Calculated properties

r2SCAN run on tetragonal Nb5Si3(001) surface (space group I4/mcm, #140), a half layer of Si termination above 2 Nb finished: E_vac − EF = 4.28 eV